{"compound": "gas-phase reaction Ir(C5Me5)(C2H4)2 + NH3 → Ir(NH2)(C2H4)2 + C5Me5H", "method": "transition-state theory on ωB97M-V", "remark": "not checked against measurements; the saddle lies below the separated products; the barrier from the reactants' complex may be much higher", "decadic logarithm of the rate per molecule (s⁻¹) at T = 200 °C with 100 Pa of the co-reactant": -22.2, "decadic logarithm of the rate per molecule (s⁻¹) at T = 300 °C with 100 Pa of the co-reactant": -18.1, "decadic logarithm of the rate per molecule (s⁻¹) at T = 400 °C with 100 Pa of the co-reactant": -15.1}
{"compound": "H at an interstitial site in amorphous In-Ga oxide (In:Ga = 2:1 at. ratio)", "system": "charge +1, as a hydroxyl whose O is bonded to In at 2.12 Å, In at 2.17 Å, In at 2.34 Å, with the next O 1.79 Å from H", "method": "r²SCAN", "remark": "a learned potential made the glass; this method's wavenumbers just missed their lab check", "harmonic wavenumber of the O–H stretching mode [1/cm]": 3108, "oxygen–hydrogen bond length [Å]": 0.998, "net charge on H by Bader partitioning [e]": 0.61}
{"compound": "gas-phase DEA reaction OsH3 + e⁻ → OsH2 + H⁻", "method": "ωB97M-V//ωB97X-D3(BJ)", "remark": "not checked against measurements", "Eth (thermochemical, 0 K) [eV]": 2.20}
{"compound": "low-density a-InGaZnO4 (ρ = 4.75 g/cm³)", "system": "24 In atoms, defect-free, quenched sample 1", "method": "HSE06 on r²SCAN geometries", "remark": "such values missed their lab check, which had only other elements; a learned potential made the glass", "overall mean magnitude of the ¹¹⁵In NMR quadrupolar coupling C_Q [MHz]": 281, "average magnitude of C_Q(¹¹⁵In) for the 18 In atoms bonded to 5 O [MHz]": 282, "average magnitude of C_Q(¹¹⁵In) for the 4 In atoms bonded to 6 O [MHz]": 249}
{"compound": "cubic rhodium", "space_group": "No. 225", "system": "free-standing 1.1 nm thick (111) film, 5 atomic layers, with 8 O atoms/nm² adsorbed in an ordered layer on the top face, 300 K, current along [10-1], by projection on atomic spheres", "method": "r²SCAN", "remark": "magnetic here, unlike the bulk, perhaps spuriously; functionals differ widely on its moments", "ballistic conductance fraction on the O adatoms [%]": 1.2, "layer-resolved ballistic conductance fraction (layer 1 from the top) [%]": 17.7, "layer-resolved ballistic conductance fraction (layer 2 from the top) [%]": 19.8, "layer-resolved ballistic conductance fraction (layer 3 from the top) [%]": 18.1, "layer-resolved ballistic conductance fraction (layer 4 from the top) [%]": 21.0, "layer-resolved ballistic conductance fraction (layer 5 from the top) [%]": 22.2}
{"compound": "amorphous SiO2 with 4.1 OH groups per square nanometer", "system": "reaction O-H* + Si(nPr)Cl3 → O-SiCl3* + C3H8 (first ligand exchange), 1.45 nm² cell", "method": "transition-state theory on r²SCAN+rVV10", "remark": "this method missed its lab check on barriers; one patch of a glass that a learned potential made", "log10[k(300 °C)/s⁻¹], starting from the adsorbed state": -5.2, "log10[k(400 °C)/s⁻¹], starting from the adsorbed state": -2.6}
{"compound": "diamond cubic Si", "space_group": "Fd-3m", "system": "Pt on Si's site next to interstitial H, charge 0, Cs symmetry, local vibrational mode: the highest of 3, mainly a stretch of Pt-H", "method": "r²SCAN", "change in harmonic wavenumber upon deuteration at the defect's H site [1/cm]": -579.2, "harmonic isotopic frequency ratio ω_H/ωD (D substituted for the H atom of the defect)": 1.411}
{"compound": "amorphous oxide with a metal composition of In:Ga:Zn = 1:1:4", "system": "O atom (bonded to 4 Zn; 3.67 Å from the defect) at interstitial H (charge -1; as a hydroxyl; nearest metals Zn at 2.2 Å, Zn at 2.3 Å, In at 2.5 Å, Zn at 2.7 Å and Zn at 2.9 Å)", "method": "HSE06 on r²SCAN geometries", "remark": "such values missed their lab check; a learned potential made the glass; metals trap two of the electrons, and in HSE06 such forms are almost never as stable as charge +1; includes a lasting rearrangement of the glass; the sign means little, as η is near 1", "C_Q (e²qQ/h) of ¹⁷O [MHz]": 2.54}